Computed values

At the r2SCAN level, Ti7Sn3H2 [Cmmm, orthorhombic] (remark: the magnetic order is undecided) shows a maximum local magnetic moment of 0.51 μB, a μ_0M of 0.00 T, a magnitude of the spin polarization at the Fermi level of 0.00 % and an energy advantage of parallel spin alignment over the best alternative arrangement of -3 meV per magnetic atom.

At the HSE06 level, Dion–Jacobson layered perovskite CsSr2Nb3O10 shows a computed energy band gap of 2.96 eV.

According to HSE06, half-Heusler TiRhSb [F-43m, cubic] has a computed energy band gap of 1.48 eV.

According to PBEsol, Cd2Ge2Sb3N [C2, monoclinic] has a total magnetic moment per atom of 0.00 Bohr magnetons per atom.

According to r2SCAN, the (211) facet of Co2GaSn [Fm-3m, cubic] has a workfunction of 4.60 eV.

At the r2SCAN level, SrMgO2 [Pnma, orthorhombic] shows a computed energy band gap of 4.38 eV.

At the r2SCAN level, the (101) facet of CaFe4Al8 [I4/mmm, tetragonal] shows a specific surface energy of 1.70 J m-2.

According to r2SCAN, TiGeO4 [P2/c] has a calculated density of 5.27 g/cm^3, an energy relative to the most stable decomposition products of 30 meV/atom and an energy of cohesion of 5.86 eV/atom.

According to r2SCAN+rVV10, Dy3GaS6 [Cmc21, orthorhombic] has a bulk modulus B_0 of 74 GPa.

At the r2SCAN level, Fe2GaAl [Pmmm, orthorhombic] shows a calculated density of 6.67 g/cm^3, an energy relative to the most stable decomposition products of 57 meV/atom, an energy of cohesion of 4.07 eV/atom and a DOS(E_F) of 0.41 per eV per atom.

According to r2SCAN, BaMgO2 [P3121, trigonal] has a total magnetic moment per atom of 0.00 Bohr magnetons per atom.

According to r2SCAN, the (101) facet of cesium ruthenate (Cs2RuO4) [Pnma, orthorhombic] has a specific surface energy of 0.23 J m-2.

According to r2SCAN, Hf2MoIn [Fm-3m, cubic] has a shear modulus μ of 43 GPa and a Young's modulus of 119 GPa.

According to AFQMC on cohesion (with the RPA's size correction), palmierite-type Ba3Nb2O8 [R-3m, rhombohedral] has an atomisation energy per atom calculated with AFQMC of 6.369 eV/atom and a correlation share of E_coh of 39 %.

According to r2SCAN, the (113) facet of ErCoIn5 [P4/mmm, tetragonal] (no spin) has a specific surface energy of 0.92 J m-2.

At the r2SCAN level, SrPd2Bi2 [P21/m] shows a computed energy band gap of 0.00 eV. In experiments on SrPd2Bi2 (CaBe2Ge2 type, P4/nmm), the band gap is 0 eV (a metal, no gap).